Calculated properties

| Compound | Space group | System | Functional | Result |
|---|---|---|---|---|
| SrAu3Sb | Cmcm | 121Sb nuclear gamma resonance (NGR) spectrum | r2SCAN+rVV10 | Sb IS vs. InSb 0.37 mm/s; Sb quadrupole coupling constant -1.73 mm/s; zz component of the Sb electric-field-gradient tensor in its principal axis system 3.94 ×10²¹ V/m²; quadrupole asymmetry parameter for antimony 0.40 |
| K2RuCl4F2 | C2/m | - | r2SCAN | volume 22.4 Å3/atom |